First-principles data

1. MgBi4O8 (P-1, No. 2): MACE-MPA-0 (machine-learned potential) shear modulus (Hill average) 34.83 GPa, Young's modulus (Hill average) 90.84 GPa, Poisson's ratio (Hill average) 0.304, longitudinal speed of sound in a polycrystal 3.943 km/s, transverse speed of sound in a polycrystal 2.092 km/s, elastic Debye temperature 277.1 K
2. BaPbHgO2Cl2 (Cm, No. 8): PBEsol shear modulus (Hill average) 13.95 GPa, Young's modulus (Hill average) 37.24 GPa, Poisson's ratio (Hill average) 0.335, longitudinal speed of sound in a polycrystal 2.884 km/s, transverse speed of sound in a polycrystal 1.437 km/s
3. TaIr3Mg2 (P4/mmm, No. 123), at 5 gigapascals: PET-MAD-S 1.6 (machine-learned potential) shear modulus (Hill average) 48.60 GPa, Young's modulus (Hill average) 133.3 GPa, elastic constant C11 200.6 GPa, elastic constant C12 196.2 GPa, elastic constant C13 118.1 GPa, elastic constant C33 289.4 GPa
4. CoPd5 (R32): PET-OMat-S (machine-learned potential) shear modulus (Hill average) 44.64 GPa, Young's modulus (Hill average) 122.2 GPa, elastic constant C11 225.5 GPa, elastic constant C12 139.0 GPa, elastic constant C13 104.9 GPa, elastic constant C33 254.2 GPa
5. Fe6CoSi (P4/mmm, No. 123): SevenNet-0 (machine-learned potential) shear modulus (Hill average) 41.38 GPa, Young's modulus (Hill average) 109.7 GPa, elastic constant C11 258.6 GPa, elastic constant C12 60.90 GPa, elastic constant C13 106.7 GPa, elastic constant C33 89.31 GPa
6. VFePdNi (P2/m): SevenNet-0 (machine-learned potential) shear modulus (Hill average) 34.79 GPa, Young's modulus (Hill average) 97.91 GPa, Poisson's ratio (Hill average) 0.407, longitudinal speed of sound in a polycrystal 5.009 km/s, transverse speed of sound in a polycrystal 1.981 km/s, elastic Debye temperature 286.2 K
7. Mn2IrCo2CuAl2 (I222, No. 23): SevenNet-0 (machine-learned potential) shear modulus (Hill average) 34.64 GPa, Young's modulus (Hill average) 96.53 GPa, highest zone-centre vibration of the computed cell 306.6 cm⁻¹, energy relative to the P-4m2 order with 100% unlike pairs -8.189 meV/atom, Poisson's ratio (Hill average) 0.393, longitudinal speed of sound in a polycrystal 4.725 km/s
8. CdPb3S3Se (R3m): SevenNet-l3i5 (machine-learned potential) shear modulus (Hill average) 19.11 GPa, Young's modulus (Hill average) 51.40 GPa, elastic constant C11 74.34 GPa, elastic constant C12 46.97 GPa, elastic constant C13 43.06 GPa, elastic constant C33 81.17 GPa
9. ordered Cs0.25Rb0.75GdSe2 (R-3m, No. 166): PBEsol shear modulus (Hill average) 22.31 GPa, Young's modulus (Hill average) 55.87 GPa, elastic constant C11 69.66 GPa, elastic constant C12 19.53 GPa, elastic constant C13 23.06 GPa, elastic constant C33 67.25 GPa
10. KGaSnS4 (I-4, No. 82): PBEsol shear modulus (Hill average) 9.93 GPa, Young's modulus (Hill average) 25.33 GPa, elastic constant C11 42.84 GPa, elastic constant C12 10.04 GPa, elastic constant C13 12.16 GPa
11. Ag2HgGeS2Se2 (Fmm2, No. 42): PBEsol shear modulus (Hill average) 15.80 GPa, Young's modulus (Hill average) 43.59 GPa, Poisson's ratio (Hill average) 0.379, longitudinal speed of sound in a polycrystal 3.637 km/s, transverse speed of sound in a polycrystal 1.606 km/s, elastic Debye temperature 186.9 K
12. Lu2RuIr (Fm-3m): HSE06 (remark: doubtful: differences from other cells or methods may come from unequal k-meshes, smearings or other settings) shear modulus (Hill average) 81.61 GPa, Young's modulus (Hill average) 206.4 GPa, elastic constant C11 267.8 GPa, elastic constant C12 85.62 GPa, elastic constant C44 75.84 GPa
13. BeSnPSb (Cc, No. 9): r²SCAN shear modulus (Hill average) 43.55 GPa, Young's modulus (Hill average) 106.4 GPa, Poisson's ratio (Hill average) 0.222, longitudinal speed of sound in a polycrystal 4.974 km/s, transverse speed of sound in a polycrystal 2.975 km/s
14. Sr2GeO4 (I4/mmm): r²SCAN shear modulus (Hill average) 80.37 GPa, Young's modulus (Hill average) 200.6 GPa, Poisson's ratio (Hill average) 0.248, longitudinal speed of sound in a polycrystal 6.503 km/s, transverse speed of sound in a polycrystal 3.764 km/s, elastic Debye temperature 528.4 K
15. Co2Pt4AuNi (P4mm, No. 99): EAM (force field) shear modulus (Hill average) 51.12 GPa, Young's modulus (Hill average) 142.2 GPa, elastic constant C11 329.1 GPa, elastic constant C12 171.8 GPa, elastic constant C13 197.7 GPa, elastic constant C33 212.1 GPa
16. Cd3S2Se (C2/c, No. 15): PBEsol shear modulus (Hill average) 35.26 GPa, Young's modulus (Hill average) 92.12 GPa, Poisson's ratio (Hill average) 0.306, longitudinal speed of sound in a polycrystal 4.427 km/s, transverse speed of sound in a polycrystal 2.339 km/s, elastic Debye temperature 283.8 K
17. RhC6N6H3 (P-31m, No. 162): PET-OMat-S (machine-learned potential) shear modulus (Hill average) 22.01 GPa, Young's modulus (Hill average) 57.59 GPa, elastic constant C11 68.17 GPa, elastic constant C12 26.09 GPa, elastic constant C13 62.98 GPa, elastic constant C33 109.3 GPa
18. CoAuSn6 (R-3, No. 148): SevenNet-0 (machine-learned potential) shear modulus (Hill average) 9.16 GPa, Young's modulus (Hill average) 26.18 GPa, elastic constant C11 78.43 GPa, elastic constant C12 57.98 GPa, elastic constant C13 52.64 GPa, elastic constant C33 72.48 GPa
19. Mg3Zn4Te7 (Cm), on the lattice of Cd3Zn4Te7: r²SCAN shear modulus (Hill average) 18.83 GPa, Young's modulus (Hill average) 48.95 GPa, Poisson's ratio (Hill average) 0.300, longitudinal speed of sound in a polycrystal 3.760 km/s, transverse speed of sound in a polycrystal 2.011 km/s
20. Cd4STe3 (P3m1): r²SCAN shear modulus (Hill average) 13.97 GPa, Young's modulus (Hill average) 37.86 GPa, elastic constant C11 62.62 GPa, elastic constant C12 35.75 GPa, elastic constant C13 30.45 GPa
21. In2Sc3GaN6 (Pm, No. 6): MACE-MPA-0+D3(BJ) (machine-learned potential) shear modulus (Hill average) 109.5 GPa, Young's modulus (Hill average) 276.1 GPa, Poisson's ratio (Hill average) 0.261, longitudinal speed of sound in a polycrystal 7.336 km/s, transverse speed of sound in a polycrystal 4.173 km/s, elastic Debye temperature 613.5 K
22. ScPdGa (P-6m2, No. 187): SevenNet-l3i5 (machine-learned potential) shear modulus (Hill average) 19.57 GPa, Young's modulus (Hill average) 55.36 GPa, energy relative to the Pnma structure 8.51 meV/atom, Poisson's ratio (Hill average) 0.415, longitudinal speed of sound in a polycrystal 4.408 km/s, transverse speed of sound in a polycrystal 1.684 km/s
23. Ru3Ir2Cu2 (R-3m, No. 166): MACE-MPA-0 (machine-learned potential) shear modulus (Hill average) 125.5 GPa, Young's modulus (Hill average) 322.5 GPa, elastic constant C11 500.5 GPa, elastic constant C12 183.8 GPa, elastic constant C13 127.5 GPa, elastic constant C33 394.6 GPa
24. Cs2RbCrF6 (Fm-3m, No. 225): PBEsol shear modulus (Hill average) 15.38 GPa, Young's modulus (Hill average) 40.65 GPa, elastic constant C11 80.65 GPa, elastic constant C12 16.60 GPa, elastic constant C44 8.95 GPa, largest spin moment on one atom 2.697 μB
25. AgCeCu2 (P63/mmc, No. 194): MACE-MPA-0 (machine-learned potential) shear modulus (Hill average) 13.03 GPa, Young's modulus (Hill average) 36.73 GPa, elastic constant C11 85.50 GPa, elastic constant C12 75.35 GPa, elastic constant C13 46.35 GPa, elastic constant C33 99.99 GPa
26. Mg5Pd3 (Cmmm): MACE-MPA-0 (machine-learned potential) shear modulus (Hill average) 25.95 GPa, Young's modulus (Hill average) 69.28 GPa, Poisson's ratio (Hill average) 0.335, longitudinal speed of sound in a polycrystal 4.455 km/s, transverse speed of sound in a polycrystal 2.219 km/s, elastic Debye temperature 286.3 K
27. MgGeZn4O6 (P3, No. 143): SevenNet-l3i5 (machine-learned potential) shear modulus (Hill average) 29.36 GPa, Young's modulus (Hill average) 79.70 GPa, elastic constant C11 140.1 GPa, elastic constant C12 87.01 GPa, elastic constant C13 64.37 GPa, elastic constant C33 130.9 GPa
28. FeNi3 (I4/mmm, No. 139): SevenNet-l3i5 (machine-learned potential) shear modulus (Hill average) 72.48 GPa, Young's modulus (Hill average) 189.0 GPa, elastic constant C11 211.2 GPa, elastic constant C12 140.2 GPa, elastic constant C13 129.9 GPa, elastic constant C33 223.1 GPa
29. UPdAs2 (P4/nmm, No. 129): PET-OMat-S (machine-learned potential) shear modulus (Hill average) 54.21 GPa, Young's modulus (Hill average) 139.7 GPa, elastic constant C11 173.2 GPa, elastic constant C12 111.4 GPa, elastic constant C13 67.51 GPa, elastic constant C33 161.8 GPa
30. NbB3 (R-3m, No. 166): PET-OMat-S (machine-learned potential) shear modulus (Hill average) 117.3 GPa, Young's modulus (Hill average) 304.7 GPa, elastic constant C11 434.1 GPa, elastic constant C12 100.9 GPa, elastic constant C13 180.6 GPa, elastic constant C33 505.8 GPa
31. CuZnO2 (P3m1, No. 156): SevenNet-l3i5 (machine-learned potential) shear modulus (Hill average) 14.93 GPa, Young's modulus (Hill average) 42.84 GPa, elastic constant C11 155.1 GPa, elastic constant C12 132.5 GPa, elastic constant C13 89.42 GPa, elastic constant C33 108.2 GPa
32. Zn2Al (Immm, No. 71): PET-MAD-S 1.6 (machine-learned potential) shear modulus (Hill average) 25.84 GPa, Young's modulus (Hill average) 68.79 GPa, Poisson's ratio (Hill average) 0.331, longitudinal speed of sound in a polycrystal 4.192 km/s, transverse speed of sound in a polycrystal 2.106 km/s, elastic Debye temperature 285.2 K